At the AM05 level, thortveitite-type manganese pyrophosphate (C2/m, monoclinic) shows a largest spin moment on one atom of 4.590 μB.